First-principles data

TiN(100) (bare) versus OH-terminated a-SiO<sub>2</sub> at 4.1 per nm², initial uptake of (benzene)(1,3-cyclohexadiene)ruthenium after the inhibitor acetic acid (100 Pa; a full layer wherever it stays), precursor at 10 Pa by transition-state theory on optB88-vdW//r2SCAN+rVV10 (no better than guessing on published processes) (remark: r2SCAN+rVV10 missed its lab check on sticking probabilities; first steps on ideal surfaces, not a film's selectivity; one patch of a glass that a learned potential made; the slab has a lower form; this approach missed its lab check on selectivity; uptake on SiO2 may be too low; uptake on TiN(100) is rough) → log10 of the uptake rate on TiN(100) over that on SiO2 (150 °C) -25.6